DFT results

formula & symmetry & case & functional & remark & result \\
\hline
rhombohedral Ti3Hf2C2N3 & #160 & (0001) in-plane biaxial strain of +1.2% & PET-OMat-S (machine-learned potential) & - & energy relative to the unstrained structure 4.938 meV per atom; mean in-plane stress σ∥ (positive = tensile) 6.048 GPa \\
cubic Na3SbS4 & - & -1% [111] uniaxial strain & DFT-PBEsol & - & energy relative to the unstrained structure 0.093 meV per atom; applied uniaxial stress (σ > 0 for tension) -0.095 GPa \\
rhombohedral MnO & #166 & (0001) in-plane biaxial strain of -3% & PET-OMat-S (machine-learned potential) & doubtful & energy relative to the unstrained structure 17.58 meV per atom; mean in-plane stress σ∥ (positive = tensile) -8.655 GPa \\
orthorhombic Sr3Ir2O7 & #68 & -1% [100] uniaxial strain & DFT-PBEsol & - & energy relative to the unstrained structure 0.455 meV per atom; applied uniaxial stress (σ > 0 for tension) -1.108 GPa \\